Compound, Functional, Remark, Result
tetragonal Ga2Te5(121) deposited on orthorhombic Sr3P4(110), r2SCAN+rVV10, -, ideal work of separation 0.80 J m-2; minimum interfacial distance 2.37 Å; dipole potential step across the interface 1.67 eV
4H-SiC/a-Si0.8P0.2O2.1 interface, r2SCAN with hybrid band edges, a learned potential made the glass, hole tunneling barrier 2.484 eV